Formula & Symmetry & Method & Remark & Result \\
\hline
Cd2Hg6SeS3Te4 & Pm & r²SCAN & - & average distance from Se to its 4 nearest neighbors 2.707 Å; average distance from S to its 4 nearest neighbors 2.624 Å \\
Zn5MgSTe2Se3 & Pm & HSE06 & - & average distance from Se to its 4 nearest neighbors 2.506 Å; average distance from Te to its 4 nearest neighbors 2.619 Å \\
Hg2Mg2Se3S & Pm & r²SCAN & - & average distance from Se to its 4 nearest neighbors 2.613 Å; average distance from S to its 4 nearest neighbors 2.551 Å \\
Cd2Hg8SeS3Te6 & Pm & r²SCAN & - & average distance from Se to its 4 nearest neighbors 2.727 Å; average distance from S to its 4 nearest neighbors 2.640 Å \\
In2Cu2SeS3 & C2 & r²SCAN & - & average distance from Se to its 4 nearest neighbors 2.526 Å; average distance from S to its 4 nearest neighbors 2.401 Å \\
InAgTeSe & I212121 & r²SCAN & - & average distance from Se to its 4 nearest neighbors 2.658 Å \\
Sn2BiSbSe5 & Cm & r²SCAN & - & average distance from Se to its 4 nearest neighbors 2.923 Å \\
ZnCu2GeTe2Se2 & Fmm2 & r²SCAN & - & average distance from Se to its 4 nearest neighbors 2.451 Å \\
TaCu2LiSeS3 & Cm & PBEsol & - & average distance from Se to its 4 nearest neighbors 2.505 Å; average distance from S to its 4 nearest neighbors 2.360 Å \\
HgCdZn2TeSe3 & Cm & HSE06 & - & average distance from Se to its 4 nearest neighbors 2.583 Å; average distance from Te to its 4 nearest neighbors 2.719 Å \\
Mg2Mn2TeSe3 & Fmm2 & PBEsol & not the ground state & average distance from Se to its 4 nearest neighbors 2.549 Å \\